First-principles data

Crystal; Symmetry; System; Functional; N(E) within ~0.2 eV of EF [states/eV per atom]
(010) CaIn4MgNi2 surface; Amm2, no. 38; 8.4 Å film; N12; 0.580
(101) Ni5Ru4V4 surface; I4/m, no. 87; 10.4 Å film; HSE06 hybrid DFT; 0.511